Calculated properties

Within ωB97M-V//r2SCAN+rVV10, H2S adsorbed on chlorinated monoclinic HfO2(-111), with 2.3 terminal Cl and 6.9 bridging Cl per nm² (coverage 0.76 per nm², intact) (remark: not checked against measurements) is found to have an adsorption energy (negative if bound) of -0.27 eV.
the SiCl⁻ + NCO channel of dissociative attachment to SiCl(NCO) in the gas phase was studied in ωB97M-V//ωB97X-D3(BJ) (remark: not checked against measurements), where its thermochemical threshold energy at 0 K equals 3.66 eV.
Within scalar-relativistic r2SCAN, the manganese–thallium neutral-atom pair in isolation (lowest electronic state found) is found to have an energy of the next electron configuration found above the lowest (1 Å apart) of 0.21 eV, an energy of the next electron configuration found above the lowest (1.1 Å apart) of 0.04 eV, an energy of the next electron configuration found above the lowest (1.2 Å apart) of 0.27 eV, an energy of the next electron configuration found above the lowest (1.3 Å apart) of 0.04 eV, an energy of the next electron configuration found above the lowest (1.4 Å apart) of 0.31 eV and an energy of the next electron configuration found above the lowest (1.5 Å apart) of 0.21 eV.
Within DFT-r2SCAN, an O atom (bonded to 2 In and 1 Ga; 2.89 Å from the defect) at an O vacancy holding one H (charge -1; as H on metal; the missing O was bonded to 3 In; nearest metals In at 1.7 Å, In at 2.1 Å, In at 2.3 Å, Ga at 3.0 Å and Zn at 3.1 Å) in In-Ga-Zn oxide (amorphous, 4:2:3 metal atomic ratio) (remark: not checked against measurements; a learned potential made the glass; it may ionize in a larger cell; metals trap two of the electrons, and in HSE06 such forms are almost never as stable as charge +1; without the cell's charged background, about 0.2 eV higher per unit of positive charge; with the core hole its sign may differ) is found to have an initial-state O 1s binding-energy shift (relative to its element's mean in the defect-free film) of -0.44 eV and an initial-state O 1s binding-energy shift (relative to the same atom without the defect) of -0.07 eV.
Within r2SCAN+rVV10, O-deficient, Sc-doped monoclinic HfO2 (P21/c), 6.25% of cation sites holding Sc and 1.56% of O sites empty for charge neutrality (clamped to the polar phase's (111) plane at +2% biaxial strain, in its own lowest orientation, one quasi-random Hf30Sc2O63 cell) is found to have a volume per cation site of 33.16 Å³ and a mean in-plane stress (positive if tensile) of -2.8 GPa.
Within scalar-relativistic PBE0, the gallium–tellurium neutral-atom pair in isolation (lowest electronic state found, head-on collision, by centre-of-mass energy) (remark: not checked against measurements) is found to have a distance of closest approach (at 1000 eV) of 0.648 Å and a distance of closest approach (at 3000 eV) of 0.4624 Å.
the gas-phase reaction MoO2Br2 + C6H5OH → MoO(OC6H5)(OH)Br2 (second reactant: a molecular model of a phenolic hydroxyl; surface modeled: an oxidised carbon mask, or a resist) was studied in ωB97X-D3(BJ), where its Hirshfeld charge on the Mo in the product equals 0.86 e.
Interstitial P diffusion in low quartz (SiO2) (path: the lowest for long-range travel along one line, charge -1) was studied in DFT-HSE06 (remark: not checked against measurements), where its migration barrier equals 1.49 eV.
a single Ag-for-Al substitution in the surface plane of RhAl(110) with mixed Al/Rh termination was studied in BEEF-vdW on rescaled rev-vdW-DF2 geometries (remark: the same calculation in rev-vdW-DF2 missed its lab check on pure metals), where its substitution energy (Ag taken from solid Ag, Al returned to solid Al) equals 1.71 eV and its segregation energy (from the like site 4.3 Å deep, negative if this site is favored) equals -1.05 eV.
Within r2SCAN ΔSCF on r2SCAN+rVV10 geometries, an F atom (bonded to Ga of the surface; accepting an H bond from O) of reacted HF (split into F (on Ga) and H (on O)) on amorphous InGaZnO4 with a surface OH density of 6.9 nm⁻² (coverage 0.86 per nm²) (remark: not checked against measurements; one small patch, and a learned potential made the glass; the surface is metastable, as it has a lower form; other products may be lower) is found to have a core-level F 1s binding-energy shift (relative to F bonded to H in gaseous HF) of -5.10 eV, an initial-state part of the F 1s shift (relative to F bonded to H in gaseous HF) of -1.88 eV and a final-state (screening) part of the F 1s shift (relative to F bonded to H in gaseous HF) of -3.22 eV.
ZrO2:Ti (Pca2₁, Ti on 6.25% of cation sites) (clamped to the polar phase's (111) plane at +3% biaxial strain, in its own lowest orientation, one quasi-random Zr30Ti2O64 cell) was studied in DFT (LDA) (remark: not checked against measurements; the best-oriented polar phase is strongly distorted), where its theoretical band gap (counting any defect levels) equals 3.0 eV.
the hydrolytic cleavage in water of the silicon–fluorine bond on a halogen-etched silicon surface modeled as a Si(SiH3)3–F cluster (6 further explicit waters, in pure water, associative path) was studied in ωB97M-V/SMD//B3LYP-D4 (remark: this method missed its lab check; no saddle was found, so a constrained structure stands in for it), where its Gibbs energy of the first transition state relative to the separated reactants (Si-O forms, 25 °C) equals 28.3 kJ/mol.